Calculated properties

At the DFT-r2SCAN level, an H atom (of a hydroxyl; nearest O at 0.991 and 1.83 Å; its O has In at 2.15 Å (which has 6 O), In at 2.25 Å (6 O), In at 2.51 Å (6 O)) at interstitial H (charge +1; as a hydroxyl; nearest metals In at 2.5 Å, In at 2.7 Å, Ga at 2.7 Å, Ga at 2.9 Å and In at 3.1 Å) in amorphous InGaZnO4 (a-InGaZnO4) (remark: such values missed their lab check, which had only other elements; a learned potential made the glass) shows a NQCC C_Q for ²H of 0.220 MHz and an electric field gradient asymmetry parameter of 0.06.